First-principles data

## fcc Ar
LDA results
ν_VRH: 0.301
observed: Poisson's ratio = 0.25 (solid, 0 K, sonic)